Within AM05, substitutional Cd (CdAl) in fcc Al (on 1 of 27 sublattice sites) (remark: doubtful) is found to have a substitution energy of 0.49 eV.

Within PET-MAD-S 1.6 (machine-learned potential), a Br-on-Te substitution (BrTe) in FeZr$_{6}$Te$_{2}$ [No. 157] (on 1 of 6 sublattice sites) is found to have a substitution energy of 1.48 eV.

A Pt-on-Cu substitution (PtCu) in MoSi2-type CuHf$_{2}$ (-0.8% (001) epitaxial strain, dopant fraction 1/9) was studied in DFT-PBEsol, where its substitution energy equals -1.85 eV.

Within MACE-MPA-0 (machine-learned potential), Al substituting for Si (site 2 of 2) in Si3As4 [P31c] (1 in 12) is found to have a substitution energy of -0.63 eV.

An Al-on-Ni substitution (AlNi) in NiPtSi$_{2}$ [No. 31] (on 1 of 8 sublattice sites) was studied in DFT-PBE, where its substitution energy equals 1.64 eV.

A Si-on-Sb substitution (SiSb) (site 1 of 3) in BiSb$_{3}$Se$_{6}$ [No. 8] (on 1 of 9 sublattice sites) was studied in DFT-r2SCAN (remark: doubtful: it includes the strain energy of another functional's geometry), where its substitution energy equals 0.79 eV.

An Al-on-Si substitution (AlSi) (site 2 of 2) in 4H-SiC [No. 186] (on 1 of 16 sublattice sites) was studied in PET-MAD-S 1.6 (machine-learned potential), where its substitution energy equals 1.17 eV.

A Ga-on-Ge substitution (GaGe) in ordered Si$_{0.875}$Ge$_{0.125}$ [No. 8] (on 1 of 4 sublattice sites) was studied in SevenNet-0 (machine-learned potential), where its substitution energy equals 0.16 eV.

An I-on-S substitution (IS) (site 3 of 4) in ordered Zr$_{0.5}$Ti$_{0.5}$SeS [No. 156] (on 1 of 12 sublattice sites) was studied in DFT (LDA) (remark: doubtful: it includes the strain energy of another functional's geometry), where its substitution energy equals 0.28 eV.

A Nb-on-Mo substitution (NbMo) in MoReO$_{6}$ [No. 99] (on 1 of 4 sublattice sites) was studied in DFT-PBEsol (remark: doubtful: it includes the strain energy of another functional's geometry), where its substitution energy equals -1.53 eV.

Within MACE-MPA-0+D3(BJ) (machine-learned potential), Mo substituting for W (site 3 of 4) in W4SSe7 [P3m1] (1 in 12) is found to have a substitution energy of -0.25 eV.

Within DFT-PBE, substitutional P (PC) in C [No. 141] (-1% (001) epitaxial strain, dopant fraction 1/32) (remark: doubtful: it includes the strain energy of another functional's geometry) is found to have a substitution energy of 6.95 eV.

Hg substituting for Ga in GaAl3P3As [Pmm2] (1 in 4) was studied in PET-MAD-S 1.6 (machine-learned potential), where its substitution energy equals 1.73 eV.

N substituting for C (site 1 of 2) in TaC [P63mc] (1 in 16) was studied in PET-OMat-S (machine-learned potential), where its substitution energy equals -1.59 eV.

Within SevenNet-l3i5 (machine-learned potential), As substituting for P in KH2PO3Te [Cm] (1 in 4) (remark: doubtful: it relaxed to a cell whose proportions differ from the given one's by over 8%) is found to have a substitution energy of 2.07 eV.

Within DFT-PBEsol, Ga substituting for Ti in Sr3HfTi2O9 [Cmmm] (1 in 4) is found to have a substitution energy of 5.75 eV.

A Mn-on-Zn substitution (MnZn) in ZnHgCdS$_{3}$ [No. 156] (1 in every 4, with +2% equibiaxial strain parallel to (0001) in the ordered crystal's frame) was studied in DFT-r2SCAN (remark: doubtful: it includes the strain energy of another functional's geometry), where its substitution energy equals -0.44 eV.

Nb substituting for Ti in HfTiS4 [P-3m1] (1 in 4) was studied in r2SCAN+D3(BJ), where its substitution energy equals 1.08 eV.

Within PET-MAD-S 1.6 (machine-learned potential), a Ta-on-Zr substitution (TaZr) in ordered Hf$_{0.75}$Zr$_{0.25}$N [No. 123] (on 1 of 4 sublattice sites) is found to have a substitution energy of 1.85 eV.

A Zr-on-Bi substitution (ZrBi) in BiNa$_{3}$O$_{4}$ [No. 13] (on 1 of 4 sublattice sites) was studied in DFT-r2SCAN, where its substitution energy equals -6.15 eV.

Within PET-OMat-S (machine-learned potential), a Bi-on-Mg substitution (BiMg) (site 1 of 2) in TiMg$_{2}$GeO$_{6}$ [No. 146] (on 1 of 8 sublattice sites) is found to have a substitution energy of 5.00 eV.

Within RPBE, a Fe-on-Ti substitution (FeTi) in rhombohedral TiBaO$_{3}$ [No. 160] (on 1 of 7 sublattice sites) (remark: doubtful: it includes the strain energy of another functional's geometry) is found to have a substitution energy of 6.37 eV.

Within DFT-PBEsol, a P-on-Se substitution (PSe) (8-fold site) in Cu$_{3}$Se$_{2}$ [No. 35] (on 1 of 12 sublattice sites) is found to have a substitution energy of 0.30 eV.

Within DFT-r2SCAN, Ge substituting for N (site 6 of 6) in GaAlN2 [P3m1] (1 in 24) is found to have a substitution energy of 6.89 eV.

Substitutional Au (AuRh) in Rh [No. 225] (on 1 of 27 sublattice sites) was studied in DFT-PBE (remark: doubtful: it includes the strain energy of another functional's geometry), where its substitution energy equals 0.69 eV.

Bi substituting for Te (site 1 of 3) in Sn4Ge2Se3Te3 [Pm] (1 in 6) was studied in DFT-PBE (remark: doubtful: it includes the strain energy of another functional's geometry), where its substitution energy equals 0.97 eV.

A Sn-on-Ga substitution (SnGa) (site 2 of 2) in GaIn$_{2}$Se$_{3}$ [No. 1] (on 1 of 6 sublattice sites) was studied in r2SCAN+D3(BJ)-ATM (remark: doubtful: it includes the strain energy of another functional's geometry), where its substitution energy equals 1.58 eV.

Within r2SCAN+rVV10, a Se-on-Te substitution (SeTe) (site 3 of 4) in ordered W$_{0.5}$Mo$_{0.5}$Te$_{2}$ [No. 11] (on 1 of 16 sublattice sites) (remark: doubtful: it includes the strain energy of another functional's geometry) is found to have a substitution energy of -0.68 eV.

Within DFT-r2SCAN, an In-on-Y substitution (InY) in beta-Y$_{2}$Si$_{2}$O$_{7}$ [No. 12] (on 1 of 8 sublattice sites) is found to have a substitution energy of 5.60 eV.

Within DFT-PBE, a Sb-on-Sn substitution (SbSn) in SnCdS$_{3}$ [No. 155] (on 1 of 6 sublattice sites) (remark: doubtful: it includes the strain energy of another functional's geometry) is found to have a substitution energy of 0.80 eV.

An In-on-Sn substitution (InSn) in SnPbSeTe [No. 160] (on 1 of 7 sublattice sites) was studied in DFT-PBE (remark: doubtful: the cells may differ in a second way, such as a distortion that only some of them made, so their differences needn't come from the stated change), where its substitution energy equals 0.13 eV.

Within LAK, a Zr-on-Sc substitution (ZrSc) (site 2 of 2) in AlScYN$_{3}$ [No. 1] (on 1 of 4 sublattice sites) (remark: doubtful: it includes the strain energy of another functional's geometry) is found to have a substitution energy of 0.63 eV.